Simulation summary

formula  space group  theory  density of electronic states g(E) within roughly 0.2 eV on either side of the Fermi level [states/eV per atom]  shear modulus (VRH average) [GPa]  VRH-averaged elastic modulus E [GPa]  second-order elastic constant C11 [GPa]  second-order elastic constant C12 [GPa]  second-order elastic constant C13 [GPa]
hexagonal GaHf4C2Se  P-6m2, No. 187  PBEsol  0.209  118.4  284.7  316.9  77.03  88.72